Simulation summary

compound  symmetry  theory  CIELAB lightness  a* (CIELAB colour)  b* value  C* (CIELAB color)
TaPd9Al2  P4/mmm  r²SCAN  84  -3  3  5
Sc6PSe3S2  C2/m  r²SCAN  62  17  28  33